Computed values

Compound & Symmetry & System & Functional & Remark & Result \\
\hline
Hf$_{5}$Ni$_{4}$Ge & No. 123 & - & PET-OMat-S (machine-learned potential) & - & elastic stiffness coefficient c$_{44}$ 11.55 GPa; Poisson's ratio from the Hill-averaged bulk and shear moduli 0.431; polycrystalline P-wave velocity 3.645 km s⁻¹; speed of sound (shear waves, polycrystal) 1.267 km s⁻¹; Debye temperature (elastic) 168.5 K \\
SrCuGe & No. 194 & - & PET-OMAD-S (machine-learned potential) & - & elastic stiffness coefficient c$_{44}$ 27.52 GPa; Poisson's ratio from the Hill-averaged bulk and shear moduli 0.303; polycrystalline P-wave velocity 4.031 km s⁻¹; speed of sound (shear waves, polycrystal) 2.143 km s⁻¹; Debye temperature (elastic) 252.0 K \\
PuGe$_{3}$ & No. 221 & - & DFT-LDA & not the ground state & elastic stiffness coefficient c$_{44}$ 69.05 GPa; largest local magnetic moment (spin contribution) 4.426 Bohr magnetons; Poisson's ratio from the Hill-averaged bulk and shear moduli 0.239; polycrystalline P-wave velocity 4.105 km s⁻¹; speed of sound (shear waves, polycrystal) 2.404 km s⁻¹; Debye temperature (elastic) 304.3 K \\
In2Tl2Al3Bi7 & R3m & - & SevenNet-0 (machine-learned potential) & - & elastic stiffness coefficient c$_{44}$ 7.01 GPa; Poisson's ratio from the Hill-averaged bulk and shear moduli 0.381; polycrystalline P-wave velocity 2.471 km s⁻¹; speed of sound (shear waves, polycrystal) 1.085 km s⁻¹; Debye temperature (elastic) 108.5 K \\
Ag3AuSe2 & R32 & - & SevenNet-l3i5 (machine-learned potential) & - & elastic stiffness coefficient c$_{44}$ 2.21 GPa; Poisson's ratio from the Hill-averaged bulk and shear moduli 0.431 \\
K$_{2}$CuCoH$_{6}$ & No. 164 & - & MACE-MPA-0 (machine-learned potential) & - & elastic stiffness coefficient c$_{44}$ 6.80 GPa; Poisson's ratio from the Hill-averaged bulk and shear moduli 0.271; polycrystalline P-wave velocity 4.546 km s⁻¹; speed of sound (shear waves, polycrystal) 2.549 km s⁻¹; Debye temperature (elastic) 360.9 K \\
WCo$_{2}$Zn & No. 123 & - & SevenNet-l3i5 (machine-learned potential) & doubtful: it relaxed to a cell whose proportions differ from the given one's by over 8% & elastic stiffness coefficient c$_{44}$ 93.42 GPa; Poisson's ratio from the Hill-averaged bulk and shear moduli 0.370; polycrystalline P-wave velocity 5.667 km s⁻¹; speed of sound (shear waves, polycrystal) 2.575 km s⁻¹; Debye temperature (elastic) 371.5 K \\
CrRu2MoN4 & P-3m1 & - & SevenNet-0 (machine-learned potential) & - & elastic stiffness coefficient c$_{44}$ 13.55 GPa; Poisson's ratio from the Hill-averaged bulk and shear moduli 0.382 \\
NbRu$_{2}$Zn & No. 225 & keeping the WRu$_{2}$Zn lattice & HSEsol & - & elastic stiffness coefficient c$_{44}$ 136.3 GPa; Poisson's ratio from the Hill-averaged bulk and shear moduli 0.330; polycrystalline P-wave velocity 6.382 km s⁻¹; speed of sound (shear waves, polycrystal) 3.215 km s⁻¹; Debye temperature (elastic) 449.2 K \\
RuCu3Al3 & R3m & - & PET-OMat-S (machine-learned potential) & - & elastic stiffness coefficient c$_{44}$ 39.29 GPa; Poisson's ratio from the Hill-averaged bulk and shear moduli 0.335; polycrystalline P-wave velocity 5.337 km s⁻¹; speed of sound (shear waves, polycrystal) 2.660 km s⁻¹; Debye temperature (elastic) 371.7 K \\
TaTiV2Pd12 & I4/mmm & - & MACE-MPA-0 (machine-learned potential) & - & elastic stiffness coefficient c$_{44}$ 120.4 GPa; Poisson's ratio from the Hill-averaged bulk and shear moduli 0.276; polycrystalline P-wave velocity 5.378 km s⁻¹; speed of sound (shear waves, polycrystal) 2.993 km s⁻¹; Debye temperature (elastic) 400.8 K \\
ZrNbMnFe & No. 216 & - & DFT (PBEsol) & - & elastic stiffness coefficient c$_{44}$ 51.62 GPa; Poisson's ratio from the Hill-averaged bulk and shear moduli 0.335; polycrystalline P-wave velocity 6.030 km s⁻¹; speed of sound (shear waves, polycrystal) 3.006 km s⁻¹; Debye temperature (elastic) 411.3 K \\
Mn$_{2}$FeNi$_{3}$ & No. 123 & - & MEAM (force field) & - & elastic stiffness coefficient c$_{44}$ 69.92 GPa; Poisson's ratio from the Hill-averaged bulk and shear moduli 0.330; polycrystalline P-wave velocity 5.556 km s⁻¹; speed of sound (shear waves, polycrystal) 2.797 km s⁻¹; Debye temperature (elastic) 412.1 K \\
Ag$_{2}$CuSnS$_{4}$ & No. 121 & - & PET-OMat-S (machine-learned potential) & - & elastic stiffness coefficient c$_{44}$ 24.34 GPa; Poisson's ratio from the Hill-averaged bulk and shear moduli 0.368; polycrystalline P-wave velocity 4.102 km s⁻¹; speed of sound (shear waves, polycrystal) 1.877 km s⁻¹; Debye temperature (elastic) 222.6 K \\
CoAgCu$_{5}$ & No. 160 & - & EAM (force field) & - & elastic stiffness coefficient c$_{44}$ 24.91 GPa; Poisson's ratio from the Hill-averaged bulk and shear moduli 0.386; polycrystalline P-wave velocity 4.233 km s⁻¹; speed of sound (shear waves, polycrystal) 1.823 km s⁻¹; Debye temperature (elastic) 262.6 K \\
GdPd$_{2}$Ga$_{3}$ & No. 191 & - & SevenNet-l3i5 (machine-learned potential) & - & elastic stiffness coefficient c$_{44}$ 26.76 GPa; Poisson's ratio from the Hill-averaged bulk and shear moduli 0.364; polycrystalline P-wave velocity 4.230 km s⁻¹; speed of sound (shear waves, polycrystal) 1.956 km s⁻¹; Debye temperature (elastic) 250.3 K \\
LiLuPtGe & No. 216 & - & DFT (PBEsol) & - & elastic stiffness coefficient c$_{44}$ 68.31 GPa; Poisson's ratio from the Hill-averaged bulk and shear moduli 0.317; polycrystalline P-wave velocity 3.941 km s⁻¹; speed of sound (shear waves, polycrystal) 2.038 km s⁻¹; Debye temperature (elastic) 268.5 K \\
Ba$_{5}$Ga$_{6}$ & No. 187 & - & PET-OMat-S (machine-learned potential) & - & elastic stiffness coefficient c$_{44}$ 12.07 GPa; Poisson's ratio from the Hill-averaged bulk and shear moduli 0.255; polycrystalline P-wave velocity 2.916 km s⁻¹; speed of sound (shear waves, polycrystal) 1.673 km s⁻¹; Debye temperature (elastic) 175.1 K \\
Hg$_{3}$Cd$_{3}$SSe$_{5}$ & No. 156 & - & PET-MAD-S 1.6 (machine-learned potential) & - & elastic stiffness coefficient c$_{44}$ 12.96 GPa; Poisson's ratio from the Hill-averaged bulk and shear moduli 0.356; polycrystalline P-wave velocity 3.240 km s⁻¹; speed of sound (shear waves, polycrystal) 1.531 km s⁻¹; Debye temperature (elastic) 167.5 K \\
ordered Zr$_{0.5}$Ti$_{0.5}$PtSi & No. 160 & - & SevenNet-0+D3(BJ) (machine-learned potential) & - & elastic stiffness coefficient c$_{44}$ 21.43 GPa; Poisson's ratio from the Hill-averaged bulk and shear moduli 0.440; polycrystalline P-wave velocity 4.643 km s⁻¹; speed of sound (shear waves, polycrystal) 1.523 km s⁻¹; Debye temperature (elastic) 198.1 K \\
HgCdZn$_{5}$O$_{7}$ & No. 160 & - & MACE-MPA-0 (machine-learned potential) & - & elastic stiffness coefficient c$_{44}$ 17.76 GPa; Poisson's ratio from the Hill-averaged bulk and shear moduli 0.385; polycrystalline P-wave velocity 4.775 km s⁻¹; speed of sound (shear waves, polycrystal) 2.068 km s⁻¹; Debye temperature (elastic) 290.2 K \\
Cu$_{6}$ZnGa & No. 187 & - & PET-OMAD-S (machine-learned potential) & - & elastic stiffness coefficient c$_{44}$ 43.57 GPa; Poisson's ratio from the Hill-averaged bulk and shear moduli 0.338; polycrystalline P-wave velocity 4.750 km s⁻¹; speed of sound (shear waves, polycrystal) 2.348 km s⁻¹; Debye temperature (elastic) 343.8 K \\
ScAgSe$_{2}$ & No. 156 & - & MACE-MPA-0 (machine-learned potential) & - & elastic stiffness coefficient c$_{44}$ 11.59 GPa; Poisson's ratio from the Hill-averaged bulk and shear moduli 0.368; polycrystalline P-wave velocity 3.842 km s⁻¹; speed of sound (shear waves, polycrystal) 1.758 km s⁻¹; Debye temperature (elastic) 203.2 K \\
ordered Hg$_{0.25}$Cd$_{0.75}$S$_{0.75}$Te$_{0.25}$ & No. 156 & - & PET-MAD-S 1.6+D3(BJ) (machine-learned potential) & - & elastic stiffness coefficient c$_{44}$ 11.75 GPa; Poisson's ratio from the Hill-averaged bulk and shear moduli 0.380; polycrystalline P-wave velocity 3.541 km s⁻¹; speed of sound (shear waves, polycrystal) 1.560 km s⁻¹; Debye temperature (elastic) 174.1 K \\
CoZrO$_{3}$ & No. 148 & - & MACE-MPA-0 (machine-learned potential) & - & elastic stiffness coefficient c$_{44}$ 56.58 GPa; Poisson's ratio from the Hill-averaged bulk and shear moduli 0.337; polycrystalline P-wave velocity 6.558 km s⁻¹; speed of sound (shear waves, polycrystal) 3.254 km s⁻¹; Debye temperature (elastic) 473.8 K \\
FeCo2Rh & I-4m2 & - & SevenNet-l3i5 (machine-learned potential) & - & elastic stiffness coefficient c$_{44}$ 66.28 GPa; Poisson's ratio from the Hill-averaged bulk and shear moduli 0.344 \\
Ta$_{2}$Co$_{3}$Ag$_{2}$ & No. 160 & - & MACE-MPA-0 (machine-learned potential) & - & elastic stiffness coefficient c$_{44}$ 29.20 GPa; Poisson's ratio from the Hill-averaged bulk and shear moduli 0.416; polycrystalline P-wave velocity 3.607 km s⁻¹; speed of sound (shear waves, polycrystal) 1.367 km s⁻¹; Debye temperature (elastic) 186.6 K \\
Ga$_{4}$Al$_{2}$As$_{3}$Bi$_{3}$ & No. 156 & - & DFT (r2SCAN) & - & elastic stiffness coefficient c$_{44}$ 28.17 GPa; Poisson's ratio from the Hill-averaged bulk and shear moduli 0.249; polycrystalline P-wave velocity 4.041 km s⁻¹; speed of sound (shear waves, polycrystal) 2.336 km s⁻¹; Debye temperature (elastic) 256.6 K \\
Pb$_{6}$CdSTe$_{6}$ & No. 160 & - & PET-MAD-S 1.6 (machine-learned potential) & - & elastic stiffness coefficient c$_{44}$ 27.54 GPa; Poisson's ratio from the Hill-averaged bulk and shear moduli 0.308; polycrystalline P-wave velocity 2.928 km s⁻¹; speed of sound (shear waves, polycrystal) 1.543 km s⁻¹; Debye temperature (elastic) 160.5 K \\
CGe8Si3 & P3m1 & - & MACE-MPA-0 (machine-learned potential) & - & elastic stiffness coefficient c$_{44}$ 35.80 GPa; Poisson's ratio from the Hill-averaged bulk and shear moduli 0.274; empirical Vickers hardness estimate 6.071 GPa; polycrystalline P-wave velocity 5.341 km s⁻¹; speed of sound (shear waves, polycrystal) 2.982 km s⁻¹; Debye temperature (elastic) 359.8 K \\
FeCoSi & P63/mmc & - & MACE-MPA-0 (machine-learned potential) & - & elastic stiffness coefficient c$_{44}$ 47.49 GPa; Poisson's ratio from the Hill-averaged bulk and shear moduli 0.356; polycrystalline P-wave velocity 6.595 km s⁻¹; speed of sound (shear waves, polycrystal) 3.117 km s⁻¹; Debye temperature (elastic) 467.4 K \\
Rb$_{2}$K$_{2}$CdP$_{2}$ & No. 166 & - & PET-OMat-S (machine-learned potential) & - & elastic stiffness coefficient c$_{44}$ 6.14 GPa; Poisson's ratio from the Hill-averaged bulk and shear moduli 0.276; polycrystalline P-wave velocity 3.058 km s⁻¹; speed of sound (shear waves, polycrystal) 1.701 km s⁻¹; Debye temperature (elastic) 166.1 K \\